First-principles data

clean Mo(110), surface Mo atom (bonded to H and 10 Mo; level with the adsorbate-free surface's top heavy atom) beside intact adsorbed Hf(NEt2)4, θ = 0.65 nm⁻² / r2SCAN on r2SCAN+rVV10 geometries / ground-state partial charge on Mo from Bader analysis: 0.03 e / QTAIM charge of Mo in the presence of the core hole, including the hole's charge: -0.41 e
clean Au(111), Mo atom (in Cl4Mo; bonded to 4 Cl, and to 2 Au of the surface) of the adsorbed product of the step MoCl5 → MoCl4* + Cl*, θ = 0.86 nm⁻² / r2SCAN on r2SCAN+rVV10 geometries (remark: the real surface's full reconstruction is left out; the product may have lower forms) / ground-state partial charge on Mo from Bader analysis: 1.63 e / QTAIM charge of Mo in the presence of the core hole, including the hole's charge: 1.32 e / ground-state spin moment localized on Mo: 1.89 μB / Mo local spin moment in the core-ionized state: 2.56 μB / core-hole-induced increase in the adsorbate's Bader electron count (overestimates CT): 1.13
silanol-terminated SiO₂ (α-cristobalite, (101) face) with 4.9 single ≡Si–OH sites per nm², Mo atom (in Cl3HMoO2; bonded to 2 O and 3 Cl, and to O of the surface) of the adsorbed product of the step O-MoCl4* + H2O2 → O-MoCl3(OOH)* + HCl (earlier: MoCl5 binds at O-H and loses Cl as HCl), θ = 0.61 nm⁻² / r2SCAN on r2SCAN+rVV10 geometries (remark: the product may have lower forms) / ground-state partial charge on Mo from Bader analysis: 2.28 e / QTAIM charge of Mo in the presence of the core hole, including the hole's charge: 1.99 e / ground-state spin moment localized on Mo: 0.82 μB / Mo local spin moment in the core-ionized state: 0.72 μB / core-hole-induced increase in the adsorbate's Bader electron count (overestimates CT): 0.37
hydroxylated anatase TiO₂ (001) facet with 4.7 singly coordinated OH groups per nm², Mo atom (bonded to 2 O and 2 Cl, and to O of the surface) of intact adsorbed MoO2Cl2, θ = 0.78 nm⁻² / r2SCAN on r2SCAN+rVV10 geometries (remark: the real surface's full reconstruction is left out) / ground-state partial charge on Mo from Bader analysis: 2.57 e
Ta₄N₃ (I4/mmm), interstitial Mo diffusion, vacancy-ordered B1 superstructure / r2SCAN / QB(Mo, TS) from Bader charge analysis: 0.03 e / local magnetic moment on Mo in the transition state: 0 μB / relaxation volume at the saddle point: 25.5 Å³ / minimum Mo-N distance at the transition state: 2.08 Å / minimum Mo-Ta distance at the transition state: 2.26 Å
hydroxylated MgO(111), with 13.1 bridging OH per nm², Mo atom (bonded to 2 O and 2 Cl, and to O of the surface) of intact adsorbed MoO2Cl2, coverage 1.09 per nm² / r2SCAN on r2SCAN+rVV10 geometries (remark: a bond of the surface opens) / ground-state partial charge on Mo from Bader analysis: 2.54 e
amorphous Al2O3 between Mo(110) electrodes with 6.2 more O per nm², Mo atom (bonded to 1 O at 2.10 Å, 1 C at 2.28 Å and 8 Mo at 2.61 to 3.26 Å; bonded to the added C; in the electrode's outer plane) at C on O's site (0.9 Å outside the electrode's outer plane) in a stack / r2SCAN (remark: one small model of the interface; the stack has a lower, rebuilt form; includes a wider rearrangement of the stack; atoms move off their sites) / Bader partial charge q of molybdenum (ground state): 0.53 e
amorphous SiO2 between Mo(110) electrodes with 1.8 more O per nm², Mo atom (bonded to 1 C at 1.96 Å, 1 O at 2.22 Å and 6 Mo at 2.58 to 3.31 Å; bonded to the added C; in the electrode's outer plane) at interstitial C (0.3 Å outside the electrode's outer plane) in a stack / r2SCAN (remark: one small model of the interface; the stack has a lower, rebuilt form) / Bader partial charge q of molybdenum (ground state): 0.55 e
NbB₂ (P6/mmm), Mo diffusing by the vacancy mechanism, on the Nb sublattice, in a pair with one Nb vacancy / r2SCAN / QB(Mo, TS) from Bader charge analysis: 0.79 e / local magnetic moment on Mo in the transition state: 0 μB / relaxation volume at the saddle point: 1.6 Å³ / minimum Mo-B distance at the transition state: 2.26 Å / minimum Mo-Nb distance at the transition state: 2.57 Å
bare bixbyite In2O3(111), Mo atom (in F5Mo; bonded to 5 F, and to O of the surface) of reacted MoF6 (split into F5MoO (with O from the slab, on In) and F (on In)), coverage 0.56 per nm² / r2SCAN on r2SCAN+rVV10 geometries (remark: other products may be lower) / ground-state partial charge on Mo from Bader analysis: 3.03 e